Pd₂NiSi₆ (#71) | MACE-MPA-0 (machine-learned potential) | lowest optical phonon frequency at Γ (imaginary shown as negative): 52.09 cm^-1
VTaO₄ (#109), +2% biaxial strain in (001), no Poisson relaxation | GGA-PBEsol | total magnetic moment per atom: 0.33 μB/atom
CdHgZnTe₃ (#44) | Stillinger-Weber (force field) | bulk modulus K: 46 GPa
Heusler LuAu₂In, -3% (001) biaxial strain | GGA-PBE | calculated electronic band gap: 0.00 eV
Ca₄Bi₂O (#139) | HSE06@PBE | calculated direct band gap: 1.942 eV
ZrCuPb2 (P4/nmm) | PET-OMat-S (machine-learned potential) | formation energy per atom: -0.03 eV per atom
SrYCoO₄ (#65), ordered, space group Amm2, 67% unlike pairs | GGA-PBEsol (remark: doubtful) | DOS within ~0.4 eV of E_F: 0.357 states/eV per atom | spin polarisation of the electronic states near the Fermi level: -15.98 %
VSiCSn, free-standing 2D crystal | PW91 (remark: not the ground state) | DOS within ~0.2 eV of E_F: 0.799 states/eV per atom | spin polarisation of the electronic states near the Fermi level: 12.74 % | largest local magnetic moment (spin contribution): 1.873 Bohr magnetons